Relaxed structures from a DFT study of these cases:
- Nb in place of one Si atom in the top plane of the Co/Si-terminated CoSi2(110) surface
- Nb in place of one Si atom 1.9 Å below the Co/Si-terminated CoSi2(110) surface
- Nb in place of one Si atom 3.8 Å below the Co/Si-terminated CoSi2(110) surface

They can include metastable forms, forms that only their symmetry keeps from distorting, and reference structures, such as a clean host or a free molecule. Many lattices were held, and may come from another functional. Learned potentials proposed many of the starting structures, and made any amorphous part.

A slab (24 Co, 1 Nb and 47 Si atoms), relaxed in rev-vdW-DF2 with the first 24 atoms held:
72
Lattice="9.2596 0 0 -3.0865 8.73 0 0 0 23" pbc="T T F"
Si 0.772 1.091 5.5
Co 3.086 1.091 5.5
Si 5.401 1.091 5.5
Co 0 3.274 5.5
Si 2.315 3.274 5.5
Si 6.945 3.274 5.5
Si -0.772 5.456 5.5
Si 3.858 5.456 5.5
Co 6.173 5.456 5.5
Si 0.772 7.639 5.5
Co 3.086 7.639 5.5
Si 5.402 7.639 5.5
Co 0 0 7.39
Si 2.315 0 7.39
Si 6.945 0 7.39
Si -0.772 2.183 7.39
Si 3.858 2.183 7.39
Co 6.173 2.183 7.39
Si 0.772 4.365 7.39
Co 3.087 4.365 7.39
Si 5.401 4.365 7.39
Si -2.315 6.548 7.39
Co 0 6.548 7.39
Si 2.315 6.548 7.39
Si 0.771 1.093 9.288
Co 3.09 1.092 9.276
Si 5.407 1.091 9.29
Co -0.002 3.272 9.292
Si 2.314 3.274 9.286
Si 6.946 3.275 9.288
Si -0.772 5.456 9.286
Si 3.853 5.454 9.288
Co 6.172 5.46 9.276
Si 0.77 7.634 9.288
Co 3.086 7.639 9.289
Si 5.399 7.644 9.29
Co -0.004 0.01 11.186
Si -0.767 2.191 11.199
Si 3.862 2.189 11.158
Co 6.183 2.183 11.186
Si 0.762 4.353 11.199
Co 3.073 4.364 11.179
Si 5.393 4.355 11.151
Co 0.002 6.536 11.179
Si -2.312 6.554 11.158
Si 2.316 6.551 11.188
Si -0.78 8.72 11.151
Si 3.852 8.723 11.193
Co 3.078 1.088 12.988
Co 6.171 5.449 12.988
Si 0.758 1.08 13.122
Si 5.387 1.102 13.093
Co 0.014 3.296 13.136
Si 2.333 3.285 13.114
Si 6.937 3.259 13.122
Si -0.77 5.479 13.114
Si 3.863 5.452 13.081
Si 0.763 7.644 13.081
Co 3.08 7.632 13.088
Si 5.414 7.63 13.093
Si 6.954 0.016 14.942
Si 2.322 0.08 14.947
Co 3.15 4.346 14.949
Si 5.472 4.4 14.946
Si 2.285 6.507 14.945
Co -0.042 6.603 14.95
Si 3.794 2.149 14.962
Si 8.454 2.136 15.034
Co 6.122 2.164 14.957
Si 6.931 6.477 14.963
Co 6.17 8.677 14.957
Nb 0.728 4.307 15.171

A slab (24 Co, 1 Nb and 47 Si atoms), relaxed in rev-vdW-DF2 with the first 24 atoms held:
72
Lattice="9.2596 0 0 -3.0865 8.73 0 0 0 23" pbc="T T F"
Si 0.772 1.091 5.5
Co 3.086 1.091 5.5
Si 5.401 1.091 5.5
Co 0 3.274 5.5
Si 2.315 3.274 5.5
Si 6.945 3.274 5.5
Si -0.772 5.456 5.5
Si 3.858 5.456 5.5
Co 6.173 5.456 5.5
Si 0.772 7.639 5.5
Co 3.086 7.639 5.5
Si 5.402 7.639 5.5
Co 0 0 7.39
Si 2.315 0 7.39
Si 6.945 0 7.39
Si -0.772 2.183 7.39
Si 3.858 2.183 7.39
Co 6.173 2.183 7.39
Si 0.772 4.365 7.39
Co 3.087 4.365 7.39
Si 5.401 4.365 7.39
Si -2.315 6.548 7.39
Co 0 6.548 7.39
Si 2.315 6.548 7.39
Si 0.766 1.09 9.291
Co 3.089 1.092 9.267
Si 5.408 1.096 9.289
Co -0.004 3.268 9.31
Si 2.315 3.272 9.283
Si 6.942 3.274 9.287
Si -0.775 5.452 9.275
Si 3.856 5.456 9.286
Co 6.171 5.459 9.3
Si 0.77 7.637 9.283
Co 3.086 7.643 9.264
Si 5.399 7.64 9.292
Si 2.314 6.542 11.137
Si -0.782 8.721 11.138
Co 9.25 0.003 11.19
Si -0.739 2.212 11.246
Si 3.856 2.18 11.16
Co 6.188 2.187 11.185
Si 0.764 4.342 11.213
Co 3.084 4.36 11.172
Si 5.399 4.385 11.213
Co -0.006 6.538 11.159
Si 6.917 6.525 11.224
Si 3.853 8.728 11.156
Co 3.064 1.067 13.003
Si -0.703 5.546 13.04
Co 3.075 7.622 12.997
Si 0.756 1.097 13.09
Si 5.384 1.084 13.105
Si 2.3 3.248 13.05
Si 6.889 3.185 13.063
Si 3.839 5.45 13.088
Si 0.778 7.64 13.078
Si 5.378 7.604 13.073
Co 0.013 3.327 13.199
Co 6.185 5.405 13.151
Si 3.794 2.166 14.914
Co 2.927 4.409 14.889
Si -0.776 8.718 14.928
Si 3.781 8.71 14.944
Co 6.134 8.697 14.902
Co 6.109 2.202 14.978
Co 0.017 6.561 14.964
Si 2.299 6.66 14.999
Si 8.528 2.031 15.075
Si 5.164 4.381 15.082
Si 6.847 6.661 15.123
Nb -1.475 4.384 15.183

A slab (24 Co, 1 Nb and 47 Si atoms), relaxed in rev-vdW-DF2 with the first 24 atoms held:
72
Lattice="9.2596 0 0 -3.0865 8.73 0 0 0 23" pbc="T T F"
Si 0.772 1.091 5.5
Co 3.086 1.091 5.5
Si 5.401 1.091 5.5
Co 0 3.274 5.5
Si 2.315 3.274 5.5
Si 6.945 3.274 5.5
Si -0.772 5.456 5.5
Si 3.858 5.456 5.5
Co 6.173 5.456 5.5
Si 0.772 7.639 5.5
Co 3.086 7.639 5.5
Si 5.402 7.639 5.5
Co 0 0 7.39
Si 2.315 0 7.39
Si 6.945 0 7.39
Si -0.772 2.183 7.39
Si 3.858 2.183 7.39
Co 6.173 2.183 7.39
Si 0.772 4.365 7.39
Co 3.087 4.365 7.39
Si 5.401 4.365 7.39
Si -2.315 6.548 7.39
Co 0 6.548 7.39
Si 2.315 6.548 7.39
Si 0.763 1.079 9.298
Co 3.081 1.091 9.281
Si 5.399 1.099 9.289
Co 0.002 3.269 9.281
Si 2.316 3.275 9.295
Si 6.945 3.261 9.297
Co 6.177 5.441 9.279
Si -0.764 5.456 9.289
Si 3.859 5.457 9.29
Si 0.759 7.635 9.297
Co 3.071 7.637 9.279
Si 5.389 7.621 9.275
Si 2.32 0 11.179
Si -0.773 2.188 11.179
Si 3.862 2.193 11.174
Co 6.171 2.179 11.195
Si 0.78 4.372 11.174
Co 3.095 4.377 11.179
Si 5.406 4.364 11.187
Co -0.002 6.545 11.195
Si 6.945 6.536 11.17
Si 2.313 6.552 11.187
Si 3.847 8.726 11.171
Co 6.149 8.696 11.177
Co 3.148 1.103 13.049
Co -0.009 3.336 13.049
Si 2.353 3.327 13.132
Si 6.944 3.266 13.135
Si 3.855 5.451 13.117
Co 6.179 5.456 13.052
Si 0.765 7.635 13.135
Co 3.085 7.644 13.053
Si 5.383 7.612 13.139
Nb 0.77 1.089 13.191
Si 5.466 1.124 13.162
Si -0.762 5.528 13.161
Si 6.936 0.011 14.975
Si 3.836 2.154 14.999
Co 6.18 2.226 15.032
Si 0.753 4.334 15
Co 3.107 4.392 15.012
Si 5.415 4.404 14.963
Si -2.302 6.542 14.975
Co 0.038 6.568 15.032
Si 2.346 6.571 14.962
Si 2.426 0.029 15.081
Si -0.781 2.297 15.081
Co 6.158 8.708 15.084

A slab (24 Co, 1 Nb and 47 Si atoms), relaxed in rev-vdW-DF2 with the first 24 atoms held:
72
Lattice="9.2596 0 0 -3.0865 8.73 0 0 0 23" pbc="T T F"
Si 0.772 1.091 5.5
Co 3.086 1.091 5.5
Si 5.401 1.091 5.5
Co 0 3.274 5.5
Si 2.315 3.274 5.5
Si 6.945 3.274 5.5
Si -0.772 5.456 5.5
Si 3.858 5.456 5.5
Co 6.173 5.456 5.5
Si 0.772 7.639 5.5
Co 3.086 7.639 5.5
Si 5.402 7.639 5.5
Co 0 0 7.39
Si 2.315 0 7.39
Si 6.945 0 7.39
Si -0.772 2.183 7.39
Si 3.858 2.183 7.39
Co 6.173 2.183 7.39
Si 0.772 4.365 7.39
Co 3.087 4.365 7.39
Si 5.401 4.365 7.39
Si -2.315 6.548 7.39
Co 0 6.548 7.39
Si 2.315 6.548 7.39
Si 0.768 1.087 9.305
Co 3.093 1.1 9.277
Si 5.408 1.099 9.299
Co 0 3.278 9.28
Si 2.32 3.283 9.299
Si 6.932 3.257 9.3
Si 3.846 5.439 9.3
Co 6.162 5.44 9.305
Si -0.751 5.463 9.287
Si 0.769 7.634 9.305
Co 3.09 7.64 9.28
Si 5.401 7.66 9.287
Si 2.348 0.046 11.199
Co -0.016 0.061 11.234
Si 3.848 2.169 11.193
Co 6.156 2.174 11.221
Si 8.463 2.248 11.181
Co 3.084 4.347 11.221
Si 5.384 4.341 11.227
Si 0.772 4.353 11.19
Si 2.385 6.545 11.181
Co 0.063 6.553 11.234
Si 3.847 8.727 11.19
Nb -2.31 6.554 11.275
Co 3.097 1.106 13.074
Co -0.005 3.265 13.063
Co 3.08 7.632 13.063
Si 0.778 1.092 13.173
Si 5.409 1.094 13.161
Si 6.936 3.224 13.168
Si 2.315 3.281 13.161
Si -0.71 5.448 13.195
Si 3.814 5.431 13.168
Co 6.149 5.422 13.209
Si 0.77 7.644 13.173
Si 5.373 7.694 13.195
Si -2.257 6.629 14.937
Co -0.001 0.033 15.047
Si 2.35 0.05 15.028
Si 3.828 2.14 15.025
Co 6.18 2.136 15.044
Si -0.757 2.239 15.018
Si 0.716 4.319 15.018
Si 5.32 4.25 14.996
Co 3.04 4.356 15.044
Co 0.032 6.557 15.047
Si 2.363 6.58 15.018
Si 3.834 8.662 15.017
